Simulation summary

Pt2RuTa (P4/mmm, tetragonal), neutral v_Ta, 32-atom cell, from the pure elements by MACE-MPA-0 (machine-learned potential) -> E_form 3.1 eV
Au5Al, (10-10) film, about 13 Å thick ({11-20} on the underlying hexagonal axes), with Ag for the outermost Au by HISS -> electron work function 4.2 eV
RhHf2 (Fd-3m, cubic), Ta_Hf (6-fold site), 1 in 16 by r²SCAN+SOC -> density of electronic states g(E) within roughly 0.4 eV on either side of the Fermi level 0.829 states/eV per atom
Sn3Sc10Sb3 (P31m, trigonal), Al_Sb, 1 in 9 by rev-vdW-DF2 (remark: doubtful: it includes the strain energy of another functional's geometry) -> energy of substitution 1.2 eV
IrTaO4 (C2/m, monoclinic), (100) surface, 17.8 Å film by sX-LDA -> computed band gap E_g 2.4 eV
Rh2Ru (I4/mmm, tetragonal), (001) surface, 22.7 Å film by r2SCAN -> electron work function 4.8 eV
Zn5S2SeTe2 (I-4m2, tetragonal) by MACE-MPA-0 (machine-learned potential) -> E_f -0.6 eV per atom
CaH2PbO2Br2 (Cm, monoclinic), (010) surface, 9.7 Å film by HSEsol -> computed lowest direct bandgap 3.969 eV
CaS2C2O6F6 (R-3, rhombohedral) by optB86b-vdW -> computed band gap E_g 6.6 eV
BaSrTl2I6 (R3), neutral Ba-on-Tl antisite (site 2 of 2), 30-atom cell by HSE06 -> computed largest spacing between adjacent energy levels near the Fermi level 3.269 eV, computed HOMO-LUMO gap 0.938 eV, total spin magnetic moment of the cell 1 Bohr magnetons, largest on-site spin moment 0.364 Bohr magnetons
Ga6N5P (R3, rhombohedral), neutral v_N (site 3 of 3), 24-atom cell by DD-RSH-CAM (remark: doubtful: the moment doesn't fit the electron count, so bands are partly filled on this k-mesh) -> computed largest spacing between adjacent energy levels near the Fermi level 1.745 eV, computed HOMO-LUMO gap 0.000 eV, total spin magnetic moment of the cell 0.750 Bohr magnetons, largest on-site spin moment 0.184 Bohr magnetons
Cu6Ni5 (C2/m, monoclinic) by EAM (force field) -> volume per atom 12 Å³/atom
Zn2Cd3SeTe4 (Imm2, orthorhombic) by PBEsol -> transverse sound velocity v_t of the polycrystalline aggregate 1.732 km/s, Debye temperature (elastic) 185.6 K
GaIn3AsSb3 (R3m, rhombohedral) by PBEsol -> lowest optical phonon frequency at Γ (imaginary shown as negative) 28.43 cm^-1
AlTaY (P4/nmm, tetragonal), neutral v_Al, 24-atom cell, from the pure elements by MACE-MPA-0 (machine-learned potential) -> E_form 2.1 eV
Ag2CuInSe4 (I-42m), (100) surface, 7.1 Å film by r²SCAN+SOC -> computed band gap E_g 0.0 eV
InMgCsAs2 (C2/m, monoclinic), (010) surface, 8.8 Å film by vdW-DF-cx -> EA 3.2 eV
NbLi2O3 (C2/m, monoclinic), (010) surface, 13.2 Å film by HSE12+SOC -> EA 2.4 eV
In3Rh2Sc3 (P-62m, hexagonal), Ag_Rh, 1 in 6 by PET-OMat-S (machine-learned potential) -> energy of substitution 0.9 eV
MoTiHf2Si2 (P21/m, monoclinic), (010) surface, 10.5 Å film by PBEsol -> density of electronic states g(E) within roughly 0.2 eV on either side of the Fermi level 0.812 states/eV per atom
AgNi2IrO6 (R3, rhombohedral), Co_Ni (3-fold site), 25% Co by r2SCAN (remark: doubtful) -> lattice parameter a 5.143 Å, lattice constant c 13.93 Å, average nearest-neighbor distance at the 3-coordinate dopant site 1.954 Å, relative change in volume per atom 0.205 %
Pd5MnMg4 (P4/mmm, tetragonal) by PBEsol (remark: not the ground state; without LO-TO splitting) -> maximum zone-center phonon frequency (no LO-TO splitting) 303 cm^-1
Ga8P3As3Sb2 (Amm2, orthorhombic), Er_Ga (next to 4 P), 1 in 16 by HSE12 -> computed largest spacing between adjacent energy levels near the Fermi level 1.145 eV, computed HOMO-LUMO gap 1.145 eV, total spin magnetic moment of the cell 3 Bohr magnetons, largest on-site spin moment 3.022 Bohr magnetons
RuLaBa2O6 (P-1, triclinic), Si_Ru, 1 in 4 by MACE-MPA-0+D3(BJ) (machine-learned potential) (remark: not the ground state) -> energy of substitution -4.3 eV
stannite CZTS, Cr_Zn, 1 in 5 by HSE06 -> computed largest spacing between adjacent energy levels near the Fermi level 1.044 eV, computed HOMO-LUMO gap 1.044 eV, total spin magnetic moment of the cell 4 Bohr magnetons, largest on-site spin moment 3.471 Bohr magnetons
Zn6Ca2Si3 (P31m, trigonal), neutral Ca_Zn (7-fold site), 33-atom cell by HSE06 -> density of electronic states g(E) within roughly 0.4 eV on either side of the Fermi level 0.182 states/eV per atom
barium thioaluminate (I422, tetragonal) by BEEF-vdW (remark: doubtful: it includes the strain energy of another functional's geometry) -> E_f -1.6 eV per atom
WGaInO6 (P-421m, tetragonal), Zn_Ga, 1 in 4 by DD-r²SCANH (remark: doubtful: the moment doesn't fit the electron count, so bands are partly filled on this k-mesh) -> computed largest spacing between adjacent energy levels near the Fermi level 2.856 eV, computed HOMO-LUMO gap 0.000 eV, total spin magnetic moment of the cell 0.750 Bohr magnetons, largest on-site spin moment 0.092 Bohr magnetons
Cd3Hg2Se2Te3 (Cm) by r²SCAN+SOC (remark: doubtful: it includes the strain energy of another functional's geometry) -> E_f -0.5 eV per atom
BiSnCu (F-43m, cubic), neutral Bi_Cu, 24-atom cell, from the pure elements by PBEsol -> E_form 1.4 eV
MgCd3Ta2Pd18 (I4mm) by MACE-MPA-0 (machine-learned potential) -> compression modulus 143 GPa
Al6RhBa (P4/mmm, tetragonal), neutral Rh_i, 32-atom cell by r2SCAN -> maximum change in position of a host atom 0.077 Å